{"compound": "Hf2TlN", "space_group": "P6_3/mmc", "method": "r2SCAN", "shear modulus G [GPa]": 81, "modulus of elasticity in tension [GPa]": 206}
{"compound": "La2ZnSnO6", "space_group": "P2_1/c", "method": "r2SCAN", "mass density [g/cm3]": 7.05, "energy relative to competing phases [meV/atom]": 19, "crystal binding energy relative to isolated atoms [eV/atom]": 5.74}
{"compound": "Ti4Cu2In5", "space_group": "P2/m", "system": "(001) surface", "method": "r2SCAN", "γ_surf [J/m²]": 1.21}
{"compound": "strontium zinc oxysulfide", "space_group": "P6_3mc", "system": "(10-10) surface", "method": "r2SCAN", "γ_surf [J/m²]": 0.58}
{"compound": "CsBa3Ga5Se10Cl2", "space_group": "P1", "system": "(01-1) surface", "method": "r²SCAN+rVV10", "γ_surf [J/m²]": 0.47}
{"compound": "Ta2Re3Mn", "space_group": "P6_3/mmc", "method": "r2SCAN", "net magnetization [Bohr magnetons per atom]": 0.00}
{"compound": "Hg16Cd15TcO16Se16", "space_group": "P1", "method": "r2SCAN", "remark": "the magnetic order is undecided", "net magnetization [Bohr magnetons per atom]": 0.06}
{"compound": "TbB", "space_group": "R-3m", "method": "r²SCAN+rVV10", "remark": "4f moments left out; the magnetic order is undecided", "net magnetization [Bohr magnetons per atom]": 0.04}
{"compound": "CaYCuSe3", "space_group": "Cmcm", "method": "r2SCAN", "mass density [g/cm3]": 5.10, "energy relative to competing phases [meV/atom]": -6, "crystal binding energy relative to isolated atoms [eV/atom]": 4.68}
{"compound": "Hf3ZrN", "space_group": "Cm", "method": "r²SCAN+rVV10", "mass density [g/cm3]": 11.42, "energy relative to competing phases [meV/atom]": 41, "crystal binding energy relative to isolated atoms [eV/atom]": 7.00, "DOS at the Fermi level [per eV per atom]": 0.30}
{"compound": "lanthanum ditelluride", "space_group": "Pma2", "method": "r²SCAN+rVV10", "net magnetization [Bohr magnetons per atom]": 0.00}
{"compound": "Mg4ZnSe5", "space_group": "P21", "method": "HSE06", "net magnetization [Bohr magnetons per atom]": 0.00}